crystal & system & theory & remark & result \\
\hline
O vacancy near the interface of nitrided SiO2 on 4H-SiC(11-20) & 2.6 Å into the amorphous SiO2 from interface 1, at a site bonded to 2 Si & HSE06 & one site in one model; its rebonding leaves an atom further out short of a bond & net spin magnetic moment in charge state +2 0.00 μB; shortest Si–Si internuclear distance across the vacancy with defect charge q = +2 3.41 Å \\
Ga_Si defect near the interface of SiO$_2$ with the polar faces of GaN & 3.5 Å into the amorphous SiO2 from interface 1, the Ga face, (0001), of GaN against SiO2, at a site bonded to 4 O & HSE06 & one site in one model & net spin magnetic moment in charge state -1 0.00 μB; d(Ga–O), shortest bond of the Ga atom, q = -1 1.817 Å; IAO charge on the gallium atom (q = -1) 1.21 e \\
N on Si's site with added H near the interface of nitrided SiO2 on Si(001) & 2.6 Å into the Si from interface 1 & HSE06 & one site in one model & net spin magnetic moment in charge state -2 0.00 μB \\
one B atom on suspended monolayer hexagonal BN with a hexavacancy of one ring & where it lands & rev-vdW-DF2 on r2SCAN+rVV10 geometries & - & total magnetic moment 1 μB \\
Zn_Al defect near the interface between amorphous Al$_2$O$_3$ and the amorphous InGa$_3$Zn$_2$O$_8$ beneath it & 5.2 Å into the amorphous Al2O3 from interface 1, at a site bonded to 6 O & HSE06 & one site in one model & net spin magnetic moment in charge state -1 0.00 μB; d(Zn–O), shortest bond of the Zn atom, q = -1 1.899 Å; IAO charge on the zinc atom (q = -1) 1.58 e \\
(N_O + H) near the a-SiO$_2$/a-InGaZnO$_4$ interface (model 2) & 6.4 Å into the amorphous InGaZnO4 from interface 1 & HSE06 & one site in one model; the defect moves or rebonds away from this site; its depth differs with its charge & net spin magnetic moment in charge state +4 0.00 μB \\
N_O defect near the interface between amorphous HfO$_2$ and the amorphous In$_3$GaZn$_2$O$_8$ beneath it & 0.5 Å into the amorphous HfO2 from interface 1, at a site bonded to 2 Hf + 1 In + 1 Zn & HSE06 & one site in one model & net spin magnetic moment in charge state 0 1 μB; d(N–Zn), shortest bond of the N atom, q = 0 2.043 Å; IAO charge on the nitrogen atom (q = 0) -0.85 e; highest Hirshfeld atomic spin density, on N, q = 0 0.63 μB \\
C_Hf defect near the interface between amorphous HfO$_2$ and the amorphous SiO$_2$ beneath it & 0.1 Å into the amorphous SiO2 from interface 2, at a site bonded to 7 O & HSE06 & one site in one model & net spin magnetic moment in charge state -1 1 μB; d(C–O), shortest bond of the C atom, q = -1 1.251 Å; IAO charge on the carbon atom (q = -1) 0.78 e; highest Hirshfeld atomic spin density, on Hf, q = -1 0.26 μB \\